Simulation summary

| Compound | Symmetry | System | Method | Remark | net spin moment [μB per atom] |
|---|---|---|---|---|---|
| NbFe4Co | F-43m | - | GAM | - | 1.82 |
| tetragonal FePd4Ni4 | I4/mmm, No. 139 | biaxially strained by +3% in the (110) plane | BEEF-vdW | - | 0.78 |
| tetragonal Ti2CrIr2NiIn2 | P-4m2, No. 115 | - | r²SCAN | doubtful | 0.25 |
| AlB2-type chromium diboride | - | - | GGA-PBEsol | - | 0.00 |
| tetragonal ScCu2O4 | I41/a, No. 88 | - | v2-sregTM | - | 0.14 |
| C16H28CuN2O2 | C2/c | - | LDA+U | - | 0.02 |
| tetragonal Ti2FePtCo2Al2 | P-4m2, No. 115 | - | PBEsol+SOC | - | 0.12 |
| UAu2Si2 | I4/mmm | - | PBEsol+SOC | - | 0.00 |
| GdI3 (gadolinium iodide) | - | 2D sheet | EV93 | - | 1.75 |
| triclinic C10H2CuF12O4 | P-1, No. 2 | at a pressure of 2 GPa | rVV10 | - | 0.03 |
| tetragonal RuCoCuAl | P4mm, No. 99 | shear strain of +4.5% between the [001] and [110] directions | vdW-DF | - | 0.34 |
| orthorhombic SrNiO2 | Cmcm, No. 63 | - | GGA-PBEsol | - | 0.41 |
| Fe2Si | P-3m1 | +1.6% uniaxial strain along [0001], other dimensions held | GGA-PBEsol | - | 0.67 |
| monoclinic Y2ZnMnO6 | C2/m, No. 12 | ferromagnetic configuration | HSE | - | 0.30 |
| Zr2PdMn3Al2 | P3m1 | spins ferromagnetic | HSE | - | 1.32 |
| Mg6MnAs2 | P-62m | +1.5% uniaxial strain along [0001], other dimensions held | TM | - | 0.43 |
| trigonal ZrVS2Se2 | P-3m1, No. 164 | +2% biaxial strain in (0001), no Poisson relaxation | rev-vdW-DF2 | - | 0.17 |
| Mo4ReS9Te | Cm | -2.4% biaxial strain in the (001) plane | mBEEF | - | 0.04 |
| tetragonal Cr6CoRh | P-4m2, No. 115 | - | r²SCAN | doubtful | 0.44 |
| tetragonal Fe6Co2MnNi | I4mm, No. 107 | 71% unlike-species pairs, I4mm ordering | r²SCAN | doubtful: the cell isn't fully relaxed | 2.45 |
| rhombohedral KFeF6 | R-3, No. 148 | - | vdW-DF-cx | - | 0.38 |
| orthorhombic Fe5PdNi6 | Cmmm, No. 65 | -4.5% [100] uniaxial strain | GGA-PBEsol | - | 1.43 |
| tetragonal CoPd2Ni2 | I4mm, No. 107 | - | LDA | - | 0.75 |
| orthorhombic HfZr2VS8 | C222, No. 21 | - | GGA-PBEsol | - | 0.08 |